Nowotny–Juza LiMgAs by MPB, on r²SCAN with the gap of HSE06 → minimum pitch between two waveguides at 532 nm 475 nm
orthorhombic disilicon dinitride oxide (Cmc2_1, #36) by MPB, on r²SCAN with the gap of HSE06 → minimum pitch between two waveguides at 532 nm 1351 nm
Li4Sr3Si2N6 (C2/m) by MPB, on r²SCAN with the gap of HSE06 → minimum pitch between two waveguides at 532 nm 764 nm
orthorhombic zinc tungsten nitride Zn3WN4 (Pmn2_1, #31) by MPB, on r²SCAN with the gap of HSE06 → minimum pitch between two waveguides at 532 nm 578 nm